Computed values

tetragonal Ni3Al2 intermetallic (P4/mmm, No. 123), cobalt substitutional on nickel (next to 4 Al and 10 Ni), 1 in 24
functional: DFT (PBEsol)
density of states N(E) averaged over approximately EF ± 0.4 eV: 0.674 states/eV per atom
spin polarisation of the electronic states near the Fermi level: -17.50 %
maximum spin magnetic moment on a single atom: 1.025 μB